Calculated properties

MoSi2-type Au$_{2}$Al, Ni-for-Al substitution (Ni$_{Al}$), 1 in 9
functional: DFT (r2SCAN)
substitution energy: 1.13 eV

V3Ag2 [I4/mmm], (110) surface, 4.2 Å film
functional: MACE-MPA-0 (machine-learned potential)
surface energy: 1.48 J/m2

FeCo$_{2}$PtN [P4/mmm], neutral Fe antisite on the Pt site (Fe$_{Pt}$), 30-atom cell, from the pure elements
functional: DFT (PBEsol)
formation energy: 0.37 eV

ZrS$_{2}$I$_{2}$, Te-for-S substitution (Te$_{S}$) (site 2 of 2) in a sheet, 1 in 12
functional: DFT (PBEsol)
substitution energy: 0.80 eV

Sr4Au3Bi [I4/mmm], neutral Au vacancy (8-fold site), 32-atom cell, from the pure elements
functional: PET-OMat-S (machine-learned potential)
formation energy: 1.39 eV

CdZnSiO$_{4}$ [P2/m]
functional: DFT (r2SCAN)
calculated band gap: 2.04 eV

Hf2NbGa [P4/mmm], (110) surface, 9.7 Å film
functional: BEEF-vdW
density of states within about 0.2 eV of the Fermi level: 1.208 states/eV per atom

Cr$_{3}$FeB$_{2}$ [Fmm2]
functional: DFT (PBEsol)
magnetic moment: 0.08 μB/atom

Au$_{4}$In$_{4}$Sn$_{3}$Sb [P1]
functional: WC
density of states within about 0.4 eV of the Fermi level: 0.394 states/eV per atom

Au$_{3}$Ag [Cmmm]
functional: HSEsol
remark: doubtful
density of states within about 0.4 eV of the Fermi level: 0.221 states/eV per atom

SrMg$_{2}$P$_{2}$ [P-3m1], (11-20) surface, 12.8 Å film
functional: DFT (PBEsol)
surface energy: 0.95 J/m2

Nb$_{4}$Ru [P-1]
functional: DFT (r2SCAN)
lattice constant a: 2.913 Å
lattice constant b: 4.497 Å
lattice constant c: 6.930 Å

CdZn$_{2}$STe$_{2}$ [P3m1]
functional: SevenNet-0 (machine-learned potential)
bulk modulus: 44 GPa

Cs$_{2}$SiH$_{6}$ [Fm-3m], (110) surface, 8.9 Å film
functional: DFT (PBEsol)
calculated band gap: 2.26 eV

InGa$_{4}$N$_{5}$ [Imm2], neutral vacant N site (Va$_{N}$) (next to 2 Ga and 2 In), 30-atom cell, from the pure elements
functional: DFT (r2SCAN)
formation energy: 2.64 eV

MgTi$_{5}$Ni$_{6}$ [Immm]
functional: BLYP
remark: doubtful: it includes the strain energy of another functional's geometry
formation energy: -0.37 eV/atom

Co$_{2}$PtNi$_{3}$ [R-3m], (0001) surface, 6.2 Å film
functional: DFT (r2SCAN)
density of states within about 0.2 eV of the Fermi level: 0.885 states/eV per atom
largest spin moment on one atom: 2.059 μB

Cs$_{3}$IrF$_{6}$ [C2/m], (010) surface, 12.8 Å film
functional: HSEsol+SOC
ionization potential: 4.31 eV

Mg$_{8}$YAg$_{4}$ [C2/m], Zn-for-Mg substitution (Zn$_{Mg}$) (12-fold site), 1 in 16
functional: DFT (PBEsol)
substitution energy: -0.07 eV

Hf2Mn3Ge4 [Fmmm]
functional: MACE-MPA-0 (machine-learned potential)
shear modulus (Hill average): 69.89 GPa
Young's modulus (Hill average): 177.2 GPa
Poisson's ratio (Hill average): 0.267
longitudinal speed of sound in a polycrystal: 4.763 km/s
transverse speed of sound in a polycrystal: 2.684 km/s
elastic Debye temperature: 356.9 K

Cd$_{2}$MgZn$_{5}$Te$_{8}$ [Cm]
functional: mTASK
electron effective mass: 0.16 m_e

ZrVNi [Amm2], neutral vacant Zr site (Va$_{Zr}$) (next to 5 Ni, 7 V and 4 Zr), 36-atom cell, from the pure elements
functional: PET-OMat-S (machine-learned potential)
formation energy: 3.14 eV

CoAgCu5 [R3m], (11-20) surface, 6.5 Å film
functional: DFT (LDA)
spin polarisation near the Fermi level: -42.31 %
largest spin moment on one atom: 1.775 μB

MgLu$_{2}$TiO$_{6}$ [P2$_{1}$/c]
functional: hybrid DFT (HSE06)
lattice constant a: 5.216 Å
lattice constant b: 5.532 Å
lattice constant c: 9.183 Å
density: 7.848 g/cm³
mean distance to the nearest neighbour: 2.007 Å
β of the conventional cell: 124.2 °